When orthorhombic barium palladium oxide Ba3PdO (Pnma, #62) (compare: mixture) is calculated with LDA against the same mixture, the energy in LDA above the mixture of its competing phases is 17 meV per atom.